Task: estimate the r2SCAN with HSE06 band edges result for a hafnium vacancy in Hf₂ON₂ (I4/mmm) (remark: further charges may be stable).
Answer: charge-state transition level (+4/+2) referenced to the VBM 0.33 eV, charge-state transition level (+4/+2) under the CBM 2.69 eV, charge-state transition level (+2/-3) referenced to the VBM 1.30 eV, charge-state transition level (+2/-3) under the CBM 1.73 eV, charge-state transition level (-3/-4) referenced to the VBM 1.65 eV and charge-state transition level (-3/-4) under the CBM 1.37 eV

Task: estimate the r2SCAN with HSE06 band edges result for Zr on La's site in La2Cu2O2TeS (P4mm) (site 1b at 0.5 0.5 0.27).
Answer: charge-state transition level (+1/0) referenced to the VBM 1.68 eV and charge-state transition level (+1/0) under the CBM 0.62 eV